1. Y3Sc3MoSb2 (No. 189): r2SCAN meta-GGA maximum local magnetic moment 0.08 Bohr magnetons, Js 0.01 T, spin polarization ratio at the Fermi energy (absolute value) 10 %
2. ScAlSe3 (C2/m), (20-1) surface: r2SCAN meta-GGA ionization potential 6.45 eV
3. PbLa3Sb4Se4S8 (No. 1): r²SCAN+rVV10 G 24 GPa, Young's modulus (Y) 63 GPa
4. Y2TiSb4F30 (No. 12): r2SCAN meta-GGA ΔHf -3.03 eV/atom
5. NaTmZrSe4 (No. 13), elements: metals: r²SCAN+rVV10 lowest antisite pair formation energy 0.10 eV
6. Ba4Sr2Mg2MnHfMo2O18 (Immm): r²SCAN+U ΔHf -2.93 eV/atom
7. MoFe7As16 (No. 10), (110) facet: r2SCAN meta-GGA γ_surf 1.31 J/m2
8. wolframite-type ScTaO4, Cl in an interstitial position: r²SCAN, against HSE06's band edges donor CTL below the CB minimum 3.10 eV, acceptor transition level relative to the valence band maximum 2.70 eV, depth ΔE of the deepest defect level from the closer of Ec and Ev 2.70 eV
9. NiV2F12 (No. 148): optB86b-vdW (remark: the magnetic order is undecided) maximum local magnetic moment 1.66 Bohr magnetons, Js 0.13 T, energy by which FM order is favored over the best competing order -2 meV per magnetic atom
10. Mg7Cd2O9 (Immm): r2SCAN meta-GGA calculated E_gap 3.18 eV
11. Rb2Li2HfTe4 (No. 21): r²SCAN+rVV10 magnetic moment 0.00 μ_B/atom
12. Ti6V7C12 (No. 148): r2SCAN meta-GGA atomic volume 9.8 A^3/atom
13. Zn3N2 (No. 166): r2SCAN meta-GGA G 28 GPa, Young's modulus (Y) 79 GPa
14. scheelite SrWO4 (I41/a): HSEsol calculated direct band gap 6.15 eV, volumetric mass density 6.52 g/cm³, energy relative to competing phases -100 meV atom⁻¹; vs measured: density = 6.35 g/cm³ (scheelite, calculated from X-ray cell)
15. Mg4CrN4Se (No. 82): HSE06 hybrid DFT calculated direct band gap 2.97 eV
16. Tl3SbS3 (No. 160), (31-42) facet: r²SCAN+rVV10 γ_surf 0.34 J/m2
17. Mo8TcSb (No. 63), ISPIN = 1: r²SCAN+rVV10 atomic volume 16.5 A^3/atom
18. Sr2CaSbBO3 (No. 194): HSE06 hybrid DFT calculated E_gap 2.99 eV
19. YSiTe3 (R-3): r²SCAN+D4 volumetric mass density 4.94 g/cm³, energy relative to competing phases 7 meV atom⁻¹
20. TcAs2 (No. 229): r²SCAN+rVV10 ΔHf -0.18 eV/atom
21. Cu7Se4 (No. 80): r2SCAN meta-GGA G 19 GPa, Young's modulus (Y) 50 GPa
22. WAlGe (Fdd2): r2SCAN meta-GGA incompressibility 189 GPa
23. TlHf2BTe2 (No. 164): r²SCAN+rVV10 magnetic moment 0.00 μ_B/atom
24. CoNb4Te4 (No. 87): DFT-LDA ΔHf -0.31 eV/atom